First-principles data

crystal & case & functional & remark & result \\
\hline
pristine NiAl(110) & C atom (bonded to 3 H and N; one of 8 alike) of intact adsorbed Hf(NMe2)4, surface coverage 1.08 nm⁻² & PBEsol ΔSCF on r2SCAN+rVV10 geometries & its lab check passed, but had no case like this & C 1s core-level binding energy (CLBE, Fermi-level reference, aligned to one measured peak) 285.31 eV \\
bare Mo(110) & C atom (bonded to H, 2 C and Ru; one of 4 alike) of intact adsorbed tricarbonyl(1,3-cyclohexadiene)ruthenium, coverage 0.89 per nm² & RPBE ΔSCF on r2SCAN+rVV10 geometries & its lab check passed, but had no case like this; a charge-transfer final state, so the main line may lie higher & C 1s core-level binding energy (CLBE, Fermi-level reference, aligned to one measured peak) 284.07 eV \\
uncovered (0001) face of ruthenium & C atom (bonded to 2 C, and to 3 Ru of the surface; one of 2 alike) of intact adsorbed 3-hexyne, surface coverage 0.99 nm⁻² & PBEsol ΔSCF on r2SCAN+rVV10 geometries & its lab check passed, but had no case like this & C 1s core-level binding energy (CLBE, Fermi-level reference, aligned to one measured peak) 284.26 eV \\
non-crystalline InGaZnO$_{4}$ carrying 6.9 OH per nm² of surface & C atom (bonded to 3 H and C; one of 3 alike) of intact adsorbed GaEt3, surface coverage 0.86 nm⁻² & HSE06 ΔSCF on r2SCAN+rVV10 geometries & its lab check passed, but had no case like this; one small patch, and a learned potential made the glass; the surface is metastable, as it has a lower form & C 1s core-electron binding energy (CEBE) from the adsorbate-free substrate's vacuum level on a scale anchored to one measured line 289.28 eV \\